the reaction Ta(NH3)Cl3* → Ta(NH3)Cl2* + Cl* on N-terminated ε-TaN(10-11) by harmonic transition-state theory on RPBE//rev-vdW-DF2 => log10(k1/s⁻¹), forward step, T = 200 °C 10.8, log10(k1/s⁻¹), forward step, T = 300 °C 11.1, log10(k1/s⁻¹), forward step, T = 400 °C 11.3, log10 of the site-normalized backward rate constant in s⁻¹ at unit coverages, 300 °C 4.5
a-InGaZnO4 (cooling rate 3 K/ps), In atom (neighbours O at 2.10, 2.15, 2.23, 2.32 and 2.50 Å; H at 1.77 Å; nearest metal Zn at 2.78 Å; 1.77 Å from the defect) at an O vacancy holding one H (charge -1; as H on metal; the missing O was bonded to 2 In and 1 Ga; nearest metals Ga at 1.7 Å, In at 1.8 Å, In at 2.2 Å, Ga at 3.3 Å and Zn at 3.5 Å) by r²SCAN (remark: not checked against measurements; a learned potential made the glass; it may ionize in a larger cell; metals trap two of the electrons, and in HSE06 such forms are almost never as stable as charge +1; without the cell's charged background, about 0.2 eV higher per unit of positive charge; with the core hole its sign may differ) => initial-state In 1s core-level shift (CLS) from the mean In binding energy in the defect-free film 0.00 eV, defect-induced initial-state shift in the In 1s binding energy of the same atom 0.01 eV